First-principles data

When a Si atom occupying a La lattice site adjacent to the O self-interstitial in hexagonal La2O3 [#164] (in its lowest form at each charge) is calculated with HSE06 (remark: the pair may not be bound; not checked against measurements), the change in formation energy at a hydrostatic volume change of -1.5% (charge +1, Fermi level at the valence band top) is 123 meV, the change in formation energy at a hydrostatic volume change of +1.5% (charge +1, Fermi level at the valence band top) is -136 meV, the change in formation energy at -2% biaxial strain in the (001) plane (charge +1, Fermi level at the valence band top) is -400 meV, the change in formation energy at +2% biaxial strain in the (001) plane (charge +1, Fermi level at the valence band top) is 275 meV, the change in formation energy at -1% strain under uniaxial stress along [100] in the most favourable orientation (charge +1, Fermi level at the valence band top) is -38 meV and the change in formation energy at +1% strain under uniaxial stress along [100] in the most favourable orientation (charge +1, Fermi level at the valence band top) is -33 meV.

When N on O's site next to interstitial F in α-quartz SiO2 [P3221] (in its lowest form at each charge) is calculated with HSE06 (remark: the supercell may bias an open shell's anisotropy; it may have changed its form; not checked against measurements), the change in formation energy at a hydrostatic volume change of -1.5% (charge -1, Fermi level at the valence band top) is 79 meV and the change in formation energy at -2% biaxial strain in the (001) plane (charge -1, Fermi level at the valence band top) is 256 meV.

When Nb on Mo's site in Mo [Im-3m] is calculated with PBEsol (remark: this method missed its lab check), the change in formation energy at a hydrostatic volume change of -1.5% is 50 meV, the change in formation energy at a hydrostatic volume change of +1.5% is -50 meV, the change in formation energy at -2% biaxial strain in the (110) plane is 74 meV, the change in formation energy at +2% biaxial strain in the (110) plane is -70 meV, the change in formation energy at -1% strain under uniaxial stress along [100] is 17 meV and the change in formation energy at +1% strain under uniaxial stress along [100] is -16 meV.

We ran HSE06 on a vacant P site adjacent to a H interstitial defect in InP (in its lowest form at each charge) and found that its change in formation energy at a hydrostatic volume change of -1.5% (charge +2, Fermi level at the valence band top) is 83 meV, its change in formation energy at a hydrostatic volume change of +1.5% (charge +2, Fermi level at the valence band top) is -94 meV, its change in formation energy at +2% biaxial strain in the (001) plane in the most favourable orientation (charge +2, Fermi level at the valence band top) is 111 meV, its change in formation energy at -1% strain under uniaxial stress along [110] in the most favourable orientation (charge +2, Fermi level at the valence band top) is 118 meV and its change in formation energy at +1% strain under uniaxial stress along [110] in the most favourable orientation (charge +2, Fermi level at the valence band top) is 29 meV.